bare Ru(0001), surface Ru atom (bonded to H and 9 Ru; level with the adsorbate-free surface's top heavy atom; one of 2 alike) beside the adsorbed product of the step Ru(EtCp)2 → C14H17Ru* + H* (Ru(EtCp)2 dissociates at a C-H bond of an ethyl's CH3), coverage 0.99 per nm²
functional: PBEsol ΔSCF on r2SCAN+rVV10 geometries
remark: its lab check passed, but had no case like this; the product may have lower forms
core-level Ru 3d5/2 binding energy (from the Fermi level, calibrated to one measured line): 279.67 eV
core-level Ru 3d5/2 binding-energy shift (relative to the substrate's own line): -0.33 eV